Crystal, Space group, System, Method, Remark, Result
single Sn adatom at a close-packed step on the Cu(100) surface, -, -, transition-state theory on RPBE with r2SCAN+rVV10's prefactor, "the same calculation in r2SCAN+rVV10 missed its lab check on barriers; the prefactor is assumed, and may be tenfold off", "interlayer mass-transport rate per path, exchange mechanism, downward, at 25 °C 870000 s⁻¹; interlayer mass-transport rate per path, exchange mechanism, downward, at 100 °C 1.7e+07 s⁻¹; interlayer mass-transport rate per path, exchange mechanism, downward, at 250 °C 5e+08 s⁻¹; interlayer mass-transport rate per path, exchange mechanism, downward, at 400 °C 3.3e+09 s⁻¹"
clean AlN(11-20) slab, -, "neutral Sb atom on N's site, computational cell spanning 1.07 nm^2", r2SCAN+rVV10, "includes a rearrangement of the surface; its k-points omit Γ, so the gap may be too wide", "highest occupied level of the slab (with Sb in the fifth atomic layer, relative to vacuum) -4.80 eV; lowest unoccupied level of the slab (with Sb in the fifth atomic layer, relative to vacuum) -2.10 eV"
B-Nb2O5, C2/c, interstitial Fe, DD-RSH-CAM, a lower state may be missing; less sure for a partly filled d or f shell; a charge may not be stable; this method missed its lab check, (+2/+1) double donor level above the valence band 4.28 eV; (+2/+1) double donor level below the conduction band 0.53 eV; (+1/0) donor level above the valence band 4.49 eV; (+1/0) donor level below the conduction band 0.33 eV
a Si vacancy near the interface of SiO2 on the polar faces of 4H-SiC (model 4), -, "1.3 Å into the 4H-SiC from interface 2, the C face, (000-1), of 4H-SiC against SiO2, at a site bonded to 4 C", TASK, one site in one model; one charge is only metastable; the same calculation in HSE06 missed its lab check, "trap energy ET − EV for the -3/-4 transition, with EV of 4H-SiC 4.07 eV"